Computed values

NaB2F7 [C2, #5], spin polarization neglected
functional: DFT (PBE)
mass density: 2.03 g/cm3
cohesive energy Ec: 5.07 eV per atom

As [I4/mmm, #139]
functional: DFT (PBE)
E_form: 0.19 eV per atom
measured: As (γ, yellow, cubic): formation enthalpy 3.5 kcal/mol (298 K, relative to gray alpha As)